DFT results

formula; space group; system; method; formation energy [eV]
Ba2SrTi3O9; Pm; neutral Ti-on-Ba antisite defect (site 2 of 2), relative to the pure elements, supercell of 30 atoms; r2SCAN meta-GGA; 3.05